Calculated properties

When S vacancy in AgScP2S6 [P-31c] (in the growth that favours it most) is calculated with r2SCAN+rVV10 with HSE06 band edges, the formation energy with Fermi level at valence band top (charge 0) is 1.11 eV. When an orthorhombic Sc2TeS2(011) slab [Immm] (terminated by S over Sc, from the bulk band edges) is calculated with hybrid DFT (HSE06), the electron affinity is 4.29 eV.